Simulation summary

r2SCAN ΔSCF on r2SCAN+rVV10 geometries predicts that an N atom (bonded to 2 C and Zr; one of 4 alike) of gaseous tetrakis(ethylmethylamido)zirconium (Zr(NEtMe)4) (free molecule) (remark: its lab check passed, but lacked some of these elements) has an EB(N 1s) (E_vac = 0, calibrated to one experimental line) of 402.65 eV, a ΔEB(N 1s) relative to N bound to 3 H in NH3(g) of -2.87 eV, a N 1s CLS in the initial-state approximation, relative to N bonded to 3 H in an isolated NH3 molecule of -0.44 eV and a final-state relaxation contribution to the N 1s chemical shift from nitrogen bonded to 3 hydrogen atoms in the free NH3 molecule of -2.43 eV.
r2SCAN on r2SCAN+rVV10 geometries predicts that an unsupported (101) nanosheet comprising 6 cationic layers of t-Hf0.5Zr0.5O2 (P42/nmc) (indexed on a 3.6 × 3.6 × 5.2 Å cell, Hf and Zr in alternate planes, bare, doped with 1 Si for Hf per 45 Å² cell, dopants in the outermost cation layer) (remark: the same calculation in r2SCAN+rVV10 missed its lab check; the doped film is only metastable) has an E_seg(Si) relative to a mid-film site (negative means segregation is preferred) of -0.095 eV per Si.
a collision-limit estimate on PBE0-D3(BJ) gives the gas-phase reaction VFCl3 → VCl3 + F (remark: not checked against measurements) a log10 of the upper limit to the high-pressure-limit rate constant (s⁻¹) at 200 °C of -30.3, a log10 of the upper limit to the high-pressure-limit rate constant (s⁻¹) at 300 °C of -22.1 and a log10 of the upper limit to the high-pressure-limit rate constant (s⁻¹) at 400 °C of -16.3.
transition-state theory on optB88-vdW//r2SCAN+rVV10 predicts that bis(tert-butylimido)bis(dimethylamido)molybdenum adsorbed on a full inhibitor layer of butylphosphonic acid (bound by BuPO3H2 + OH* → PC4H10O3* + H2O; 3.4 per nm²) on amorphous SiO2 with 4.1 OH/nm² (lateral cell area: 1.45 nm²) (remark: not checked against measurements; one patch of a glass that a learned potential made; the slab has a lower form; with estimated vibrations) has an activation energy for molecular desorption from the Arrhenius equation at 250 °C of 1.24 eV, a 150 °C rate constant for desorption as the intact molecule, as log10(k/s⁻¹) of 4.9, a 250 °C rate constant for desorption as the intact molecule, as log10(k/s⁻¹) of 7.7 and a 350 °C rate constant for desorption as the intact molecule, as log10(k/s⁻¹) of 9.6.
HSE06-D3(BJ)//r2SCAN+rVV10 with a ωB97M-V cluster correction predicts that the reaction Ge2H6(g) → GeH3* + GeH3* (dissociative adsorption; GeH3 goes to the Si atom and GeH3 to the As atom) at the two atoms of one dimer (bare Si and bare As) on 2×1-reconstructed Si(001), otherwise H-terminated (2.36 nm² slab cell) (remark: not checked against measurements) has a binding energy before reaction (negative if bound) of -0.57 eV.
transition-state theory on r2SCAN-D4//PBE0-D3(BJ) gives the gas-phase reaction SeH(NHMe) → Se + MeNH2 (remark: not checked against measurements; the products need a change of spin) a base-10 logarithm of the high-pressure limiting rate constant (in s⁻¹) at 200 °C of -2.1, a base-10 logarithm of the high-pressure limiting rate constant (in s⁻¹) at 300 °C of 0.6 and a base-10 logarithm of the high-pressure limiting rate constant (in s⁻¹) at 400 °C of 2.4.
HSE06 gives a P_W center in 2H-WS2 (remark: this method missed its lab check on levels) an E_ZPL (electron capture, initial charge 0) of 1.28 eV, a relaxation energy E_rel (electron capture, initial charge 0) of 0.03 eV, a luminescence peak if a centre of charge 0 captures an electron radiatively of 1.24 eV and a full width at half maximum of the emission band at room temperature for electron capture at charge 0 of 0.10 eV.
scalar-relativistic MP2 gives an isolated Rb⁰–Hf⁰ atom pair (lowest state found, impact parameter b = 0, vs. Ecm) (remark: not checked against measurements) a r_min(E = 300 eV) of 0.930 angstrom, a r_min(E = 1000 eV) of 0.685 angstrom and a r_min(E = 3000 eV) of 0.507 angstrom.
r2SCAN (VASP) predicts that thallium on an indium site at a coherent twin boundary (CTB) on (111) in InP [#216] (twinned by rotation, not reflection, net charge 0) (remark: not checked against measurements) has a segregation energy at the site closest to the fault plane (negative = bound) of -0.001 eV.
HISS predicts that an O vacancy near the interface of amorphous Al2O3 on the (001) surface of bixbyite In2O3 (0.1 Å deep in the a-Al2O3 layer measured from interface 1, bonded to 2 Al and 2 In) (remark: one site in one model; a metastable level in HSE06; includes a wider rearrangement of the stack; not converged with the cell's size; the same calculation in HSE06 missed its lab check) has a +1/0 transition level above the VBM of bixbyite In2O3 of 2.99 eV.
rev-vdW-DF2 gives the band of the skeletal bend at N bonded to two C and two Hf (mixed with the rock of CH3 bonded to N; the higher in wavenumber of 2 such; one mode per cell) at the reacting site after the step SiMe3(NMe2) → SiMe3* + NMe2* on clean monoclinic HfO2(-111) surface (lateral cell size 1.3 nm²) (remark: not checked against measurements; the product may have lower forms) an integrated IR absorption intensity per cell, polarised along the surface normal of 2.7 km/mol.
r2SCAN predicts that ZrO2 (polar orthorhombic, No. 29) doped with Al on 6.25% of cation sites and F on 3.12% of anion sites (zero external stress, random alloy modelled by one Zr30Al2O62F2 SQS) (remark: not checked against measurements) has a bulk modulus K (VRH) of 188 GPa and a shear modulus (Voigt–Reuss–Hill average) of 92 GPa.
B2GP-PLYP-D3(BJ)//ωB97X-D3(BJ) predicts that dissociative ionization of gaseous Mo(O2CH)3 to Mo(O2CH)2⁺ + O2CH + 2e⁻ by electron impact (remark: not checked against measurements) has a thermodynamic threshold (T = 0 K) of 12.23 eV.
r2SCAN ΔSCF on HSE06 geometries gives an O atom (bonded to 1 Ga at 1.85 Å, 1 Zn at 2.04 Å and 1 In at 2.05 Å; 2.5 Å from the defect's centre; 2.7 Å into the amorphous InGa3Zn2O8 from the interface) at an O vacancy (charge +2; 4.1 Å into the amorphous InGa3Zn2O8 from the interface) in a stack of amorphous InGa3Zn2O8 with an amorphous HfO2 overlayer (remark: atoms' shifts narrowly missed their lab check; one small model of the interface; includes a wider rearrangement of the stack; atoms move off their sites) an O 1s core-level shift (CLS) referenced to the same atom in the defect-free cell of 1.02 eV.
rev-vdW-DF2//r2SCAN+rVV10 predicts that the etch step F2(g) → F (near the surface, with no covalent bond to it) + F (on 1 B) (F2 breaking its F-F bond) on monolayer h-BN (periodic slab with a lateral area of 1.35 nm²) (remark: not checked against measurements; a spin crossing wasn't calculated) has an intrinsic activation barrier (referenced to the adsorbed reactants) of 0.18 eV, a transition-state energy relative to the separated reactants of -0.20 eV and an overall forward barrier (maximum energy rise between any two states in reaction order) of 0.18 eV.
HSE06-D3(BJ)//r2SCAN+rVV10 gives the etch step (*Si)SiF3 + Cl2(g) → *SiCl + SiClF3(g) (Cl2 breaking the last Si-Si back bond; once the site has reacted with 2 F2) on (100) silicon with a 2×1 dimer reconstruction and every dimer atom singly F-terminated (periodic slab with a lateral area of 1.18 nm²) (remark: not checked against measurements; may include the relief of strain in an etched pit) a net energy change from isolated reactants to isolated products of -3.08 eV.